Calculated properties

1. Ga2GeO5(001) slab (I41/amd): r²SCAN IP 7.98 eV
2. ZnIn2SnO6 (R3): HSE06 calculated bandgap 3.04 eV
3. AgIn3As2Te2 (P-4m2): Boltzmann equation in the hybrid HSE06 (remark: k-mesh untested) ratio of κL along the most conductive direction to that along the least conductive at 300 K (Boltzmann transport, HSE06) 1.92, lattice contribution to the thermal conductivity at 300 K, minimized over direction (Boltzmann equation, HSE06 hybrid functional) 1.83 W/(m K), mean phonon thermal conductivity at 300 K from Boltzmann transport with the HSE06 hybrid functional 2.96 W/(m K)
4. Y3Rh7P4 (C2/m): r²SCAN formation energy -1.17 eV per atom
5. FeGaGe (Fddd): r²SCAN bulk elastic modulus 84 GPa
6. TiCuIn (P63/mmc): r²SCAN CIELAB chroma 8, color coordinate L* 75, red–green coordinate a* -2, yellowness (b*) 8, lowest plasma energy Ep over electric-field directions 2.22 eV, principal plasma energy ratio ħω_p,mid/ħω_p,max 0.57
7. Nd3Ni2Ge2 (Pbcm): r²SCAN (remark: 4f moments left out; the magnetic order is undecided) highest magnetic moment on any atom 0.10 μB, saturation magnetic polarisation Js 0.06 T, abs(P(EF)) 19 %
8. BaZn3Al2(11-21) slab (P6/mmm): r2SCAN+rVV10 surface energy per unit area 0.85 J/m²
9. ordered Ta1.5Nb0.5C (P3m1): r²SCAN volume per atom 13.9 Å³ per atom
10. tetragonal Fe3B (I-4): r²SCAN magnetic moment 1.82 μB per atom
11. YSc4S6 (Cmcm): r²SCAN magnetic moment 0.00 μB per atom
12. Zr2ZnSb3 (P-4m2): r2SCAN+rVV10 formation energy -0.62 eV per atom
13. BaMn6O12 (C2/m): an independent-particle absorption spectrum (r2SCAN, shifted to HSE06's gap) photon energy at which the absorption coefficient reaches 1 μm⁻¹ 1.86 eV, zero-frequency birefringence at the independent-particle level 0.287, variation of the optical absorption onset with polarisation 0.10 eV, static refractive index in the independent-particle approximation 2.64, ion-clamped dielectric constant within the independent-particle approximation (IPA) 6.98, theoretical maximum solar cell efficiency for a film 100 nm thick 23.3 %
14. CsAlO2 (Fd-3m): r2SCAN0 calculated bandgap 7.57 eV
15. NaOCN (R3m): HSE06+D3 calculated bandgap 6.02 eV
16. ordered Mg0.5Hg0.5SnP2(001) slab (I-4): r2SCAN+rVV10 surface energy per unit area 0.85 J/m²